Compound & Case & Theory & Remark & Result \\
\hline
decomposition of surface-bound Ir(CH2CHCH2)(CO)3 to surface-bound Ir(CH2CHCH)(CO)3 and H on Ir(211) with 7.7 coadsorbed CO per nm² & simulation cell of 1.82 nm² in the surface plane & harmonic transition-state theory on RPBE//rev-vdW-DF2 & only an estimate, as no saddle converged; may be too fast, as any rise to the separated fragments isn't counted & log10 of the reactive sticking probability at 300 °C, assuming no blocking by the layer -24.4 \\
surface reaction Ru(CO)4_ads → Ru(CO)3_ads + CO_ads on Ru(0001) with a H precoverage of 9.8 × 10¹⁴ atoms/cm² & simulation cell of 1.02 nm² in the surface plane & harmonic transition-state theory on RPBE//rev-vdW-DF2 & may be too fast, as any rise to the separated fragments isn't counted & log10 of the reactive sticking probability at 300 °C, assuming no blocking by the layer 0.0 \\
elementary step MoF5* → MoF4* + F* on H-covered Mo(110) with 10.7 preadsorbed H atoms per nm² & simulation cell of 1.12 nm² in the surface plane & harmonic transition-state theory on RPBE//rev-vdW-DF2 & may be too fast, as any rise to the separated fragments isn't counted & log10 of the reactive sticking probability at 300 °C, assuming no blocking by the layer 0.0 \\
bond-breaking step RhF6* → RhF5* + F* on fluorine-precovered rhodium (111), 9.9 F nm⁻² & simulation cell of 1.01 nm² in the surface plane & harmonic transition-state theory on optB88-vdW//rev-vdW-DF2 & the same calculation in rev-vdW-DF2 missed its lab check on clean surfaces' barriers; any barrier to entering the layer is left out; may be too fast, as any rise to the separated fragments isn't counted & log10 of the reactive sticking probability at 300 °C, assuming no blocking by the layer 0.0 \\
the reaction CoH(PF3)4* → Co(PF3)4* + H* on Co/Si-terminated CoSi(100) precovered with 20.5 Co per nm² & 1.56 nm² cell & harmonic transition-state theory on RPBE//rev-vdW-DF2 & may be too fast, as any rise to the separated fragments isn't counted & log10 of the reaction probability per gas-surface collision at 300 °C -15.4 \\
reaction AlH3(N(CH3)3)* → AlH2(N(CH3)3)* + H* on Al-terminated RuAl(100) precovered with 2.5 (EtCp) per nm² & simulation cell of 1.61 nm² in the surface plane & harmonic transition-state theory on optB88-vdW//rev-vdW-DF2 & the same calculation in rev-vdW-DF2 missed its lab check on clean surfaces' barriers; the layer rearranges into a higher form than its reference, and a lower one may exist; the search may have missed a lower arrangement of the layer; any barrier to entering the layer is left out; may be too fast, as any rise to the separated fragments isn't counted & log10 of the reactive sticking probability at 300 °C, assuming no blocking by the layer -4.2 \\